DFT results

Compound & System & Functional & Remark & Result \\
\hline
short-circuited Pt/BaTiO3/Pt heterostructure (tetragonal P4mm film, all layers (001)-oriented) & 17 cation planes thick, ending in BaO, fcc Pt strained to fit the film, abrupt single-domain model, with Sr in place of all the outermost cations at its top interface, polarized away from the top interface, at the interface that the polarization points toward & r2SCAN+rVV10 & not checked against measurements & d(outermost film cations–first electrode plane) 3.15 angstrom; out-of-plane buckling of the electrode's atomic layer adjacent to the film 0.03 angstrom; Bader charge summed over the near half of the electrode, per interface area -1.71 e/nm²; ⟨q_Bader⟩ of the film's outermost O atoms -1.23 e; max. height of film O above the film's terminating cation layer -0.17 angstrom \\
wurtzite-phase Al0.67Sc0.33N(0001) layer between two tungsten (110) contacts held at the same potential & 8 cation planes thick, ordered alloy with zigzag chains of the rarer cation, bcc W strained to fit the film, abrupt single-domain model, with 1 N added for each outermost cation at its top interface, polarized toward the top interface, at the interface that the polarization points toward & r2SCAN+rVV10 & not checked against measurements & d(outermost film cations–first electrode plane) 3.14 angstrom; out-of-plane buckling of the electrode's atomic layer adjacent to the film 0.31 angstrom; Bader charge summed over the near half of the electrode, per interface area 10.29 e/nm²; ⟨q_Bader⟩ of the film's outermost N atoms -1.83 e; max. height of film N above the film's terminating cation layer 2.34 angstrom \\
a shorted capacitor of wurtzite Al0.86Sc0.14N (0001) between Rh(111) electrodes & 8 cation planes thick, ordered alloy with zigzag chains of the rarer cation, fcc Rh strained to fit the film, abrupt single-domain model, at the interface that the polarization points toward & r2SCAN+rVV10 & not checked against measurements & d(outermost film cations–first electrode plane) 2.31 angstrom; out-of-plane buckling of the electrode's atomic layer adjacent to the film 0.36 angstrom; Bader charge summed over the near half of the electrode, per interface area -5.59 e/nm²; ⟨q_Bader⟩ of the film's outermost N atoms -2.28 e; max. height of film N above the film's terminating cation layer -0.31 angstrom \\
wurtzite-phase Al0.67Sc0.33N(0001) layer between two molybdenum (110) contacts held at the same potential & 8 cation planes thick, ordered alloy with zigzag chains of the rarer cation, bcc Mo strained to fit the film, abrupt single-domain model, with Ru in place of the metal of the electrode's first plane at its top interface, polarized away from the top interface, at the interface that the polarization points toward & r2SCAN+rVV10 & not checked against measurements; an electrode reconstructed & d(outermost film cations–first electrode plane) 2.59 angstrom; out-of-plane buckling of the electrode's atomic layer adjacent to the film 0.46 angstrom; Bader charge summed over the near half of the electrode, per interface area -3.12 e/nm²; ⟨q_Bader⟩ of the film's outermost N atoms -2.21 e; max. height of film N above the film's terminating cation layer -0.29 angstrom \\
shorted capacitor of wurtzite Al0.67Sc0.33N (0001) on Pt(111) and under Zr-ended ZrN(111) & 8 cation planes thick, ordered alloy with zigzag chains of the rarer cation, fcc Pt and rock-salt ZrN strained to fit the film, abrupt single-domain model, polarized toward the top interface, at the interface that the polarization points toward & r2SCAN+rVV10 & not checked against measurements & d(outermost film cations–first electrode plane) 2.36 angstrom; out-of-plane buckling of the electrode's atomic layer adjacent to the film 0.02 angstrom; Bader charge summed over the near half of the electrode, per interface area 4.11 e/nm²; ⟨q_Bader⟩ of the film's outermost N atoms -2.25 e; max. height of film N above the film's terminating cation layer -0.40 angstrom \\
(100)-oriented tetragonal Hf0.5Zr0.5O2 film (P42/nmc) sandwiched between short-circuited nitrogen-terminated TiN(111) electrodes & 8 cation planes thick, ordered alloy, clamped to the polar phase's lattice, pseudocubic indices, fourfold axis in the plane along the polar phase's long axis, rock-salt TiN strained to fit the film, abrupt single-domain model, at the narrower of its two interfaces & r2SCAN+rVV10 & not checked against measurements; the film didn't stay uniform, so its phase and any polarization are only the starting ones; an electrode reconstructed; the film reconstructed here & d(outermost film cations–first electrode plane) 2.94 angstrom; out-of-plane buckling of the electrode's atomic layer adjacent to the film 0.27 angstrom; Bader charge summed over the near half of the electrode, per interface area -0.06 e/nm²; ⟨q_Bader⟩ of the film's outermost O atoms -1.29 e; max. height of film O above the film's terminating cation layer 0.74 angstrom \\
a shorted capacitor of tetragonal (P4mm) KNbO3 (001) between Ir(001) electrodes & 16 cation planes thick, ending in NbO2 below and KO above, fcc Ir strained to fit the film, abrupt single-domain model, polarized toward the top interface, at the interface that the polarization points away from & r2SCAN+rVV10 & not checked against measurements & d(outermost film cations–first electrode plane) 2.11 angstrom; out-of-plane buckling of the electrode's atomic layer adjacent to the film 0.01 angstrom; Bader charge summed over the near half of the electrode, per interface area 0.17 e/nm²; ⟨q_Bader⟩ of the film's outermost O atoms -1.14 e; max. height of film O above the film's terminating cation layer 0.03 angstrom \\
zero-bias MIM junction of FE Hf0.5Zr0.5O2(001) (Pca2_1) with W(110) on both sides & 8 cation planes thick, ordered alloy, bcc W strained to fit the film, abrupt single-domain model, polarization counted from cubic fluorite, with Mg in place of all the outermost cations and 1 O removed for each outermost cation at its top interface, polarized away from the top interface, at the interface that the polarization points toward & r2SCAN+rVV10 & not checked against measurements; the film became distorted at an interface & d(outermost film cations–first electrode plane) 2.59 angstrom; out-of-plane buckling of the electrode's atomic layer adjacent to the film 0.34 angstrom; Bader charge summed over the near half of the electrode, per interface area 0.08 e/nm²; ⟨q_Bader⟩ of the film's outermost O atoms -1.26 e; max. height of film O above the film's terminating cation layer 0.94 angstrom \\
orthorhombic (Pca2_1) Hf0.5Zr0.5O2(001) ferroelectric capacitor with Ta-terminated TaN(111) electrodes at zero bias & 8 cation planes thick, ordered alloy, rock-salt TaN strained to fit the film, abrupt single-domain model, polarization counted from cubic fluorite, with 1/2 O removed for each outermost cation at its top interface, polarized toward the top interface, at the interface that the polarization points away from & r2SCAN+rVV10 & not checked against measurements; an electrode reconstructed & d(outermost film cations–first electrode plane) 2.79 angstrom; out-of-plane buckling of the electrode's atomic layer adjacent to the film 0.13 angstrom; Bader charge summed over the near half of the electrode, per interface area 4.96 e/nm²; ⟨q_Bader⟩ of the film's outermost O atoms -1.35 e; max. height of film O above the film's terminating cation layer 1.56 angstrom \\
a shorted capacitor of polar (Pca21) Hf0.5Zr0.5O2 (111) between Ru(0001) electrodes & 6 cation planes thick, ordered alloy, hcp Ru strained to fit the film, abrupt single-domain model, polarization counted from cubic fluorite, with Zn in place of all the outermost cations and 1 O removed for each outermost cation at its top interface, polarized away from the top interface, at the interface that the polarization points away from & r2SCAN+rVV10 & not checked against measurements; the film reconstructed here & d(outermost film cations–first electrode plane) 2.37 angstrom; out-of-plane buckling of the electrode's atomic layer adjacent to the film 0.12 angstrom; Bader charge summed over the near half of the electrode, per interface area 1.39 e/nm² \\
a shorted capacitor of monoclinic (P21/c) HfO2 (001) between Ta-ended TaN(111) electrodes & 8 cation planes thick, clamped to the polar phase's lattice, twofold axis a along the polar phase's long axis, rock-salt TaN strained to fit the film, abrupt single-domain model, at the narrower of its two interfaces & r2SCAN+rVV10 & not checked against measurements; the film reconstructed here & d(outermost film cations–first electrode plane) 2.59 angstrom; out-of-plane buckling of the electrode's atomic layer adjacent to the film 0.45 angstrom; Bader charge summed over the near half of the electrode, per interface area 3.81 e/nm²; ⟨q_Bader⟩ of the film's outermost O atoms -1.33 e; max. height of film O above the film's terminating cation layer 1.38 angstrom \\